Computed values

formula  symmetry  theory  position of the strongest infrared absorption band [cm^-1]  infrared intensity I$_{IR}$ of the strongest IR-active phonon [km/mol]  infrared intensity sum [km/mol]  highest polar LO phonon frequency [cm^-1]
Ba6Ru2ON6  R-3  PBEsol+U  687  4684  9831  752
δ1-lithium zinc orthophosphate  -  DFT-r2SCAN  1012  826  3914  1152
BaTeSe$_{3}$  Pnma  r2SCAN+rVV10 and r2SCAN  125  280  872  238
NbMnO$_{3}$F  P2$_{1}$/m  r2SCAN+U and HSE06  576  1718  5763  997
rhodium titanium fluoride (RhTiF6)  No. 2  r2SCAN+U and HSE06  503  1349  4410  737
CuNiF4  P21/c  r2SCAN+U and HSE06  372  261  1292  607
MoW$_{2}$AlO$_{8}$  P2/c  r2SCAN+U and HSE06  317  2008  14466  824
Mn2TiO4  P4322  r2SCAN+U and HSE06  281  1550  7043  704
BaXe$_{5}$F$_{22}$As$_{2}$  Fmmm  DFT-r2SCAN  523  882  6290  718
ZnGeTeO$_{6}$  P312  DFT-r2SCAN  539  1956  5807  746
GaFeZnO$_{4}$  Imma  r2SCAN+U and HSE06  362  1074  4880  665
BaBAsO$_{5}$  P3$_{1}$21  DFT-r2SCAN  940  909  5730  1120
SnCa$_{3}$Se$_{4}$  P4/mmm  r2SCAN+rVV10 and r2SCAN  37  1389  3526  252
cerium oxytelluride  I4/mmm  r2SCAN+U and HSE06  259  3411  5263  530
NaZn(CO$_{3}$)(OH)  Pc  DFT-r2SCAN  1419  1049  5448  3417
spinel magnesium scandium selenide  Fd$\bar{3}$m  DFT-r2SCAN  187  2157  3427  320
Al$_{2}$Sr$_{5}$As$_{6}$  Pbam  r2SCAN+rVV10 and r2SCAN  283  695  3699  340
Y2MoO3(SeO3)3  P-1  DFT-r2SCAN  568  1641  14274  963
Ag2Cr2GeS6  C2/m  r2SCAN and HSE06  305  651  2527  413
In$_{2}$Mg$_{3}$S$_{6}$  R3  r2SCAN+rVV10 and r2SCAN  313  782  3797  429
ScSr$_{2}$SbO$_{6}$  C2/m  DFT-r2SCAN  284  1335  9045  765
C$_{12}$H$_{16}$AgBF$_{4}$N$_{4}$O$_{2}$  P$\bar{4}$  r2SCAN+rVV10 and r2SCAN  1055  1627  4645  3100
Mn$_{2}$O$_{4}$B  P2$_{1}$/c  r2SCAN+U and HSE06  1188  1558  5657  1406
Ru$_{2}$DyBa$_{3}$O$_{9}$  P6$_{3}$/mmc  r2SCAN and HSE06  604  4354  16722  737
CaGeSiO5  C2/c  DFT-r2SCAN  812  875  6152  1022
W$_{2}$CrAlO$_{8}$  P2/c  r2SCAN+U and HSE06  603  2112  14610  841
Fe$_{2}$Cs$_{4}$S$_{5}$  P$\bar{1}$  r2SCAN+rVV10 and HSE06  339  384  2132  388
chalcopyrite Ga$_{2}$AsP  -  DFT-r2SCAN  339  299  1056  383
RuLi$_{2}$F$_{6}$  P4$_{2}$/mnm  r2SCAN and HSE06  552  865  3041  674
Cr$_{2}$AgYO$_{8}$  I$\bar{4}$  DFT-r2SCAN  858  4781  9632  949
Sr(NH2)2  I41/amd  DFT-r2SCAN  225  758  1493  3461
Ba3TiS5  I4/mcm  r2SCAN+rVV10 and r2SCAN  462  1023  3660  500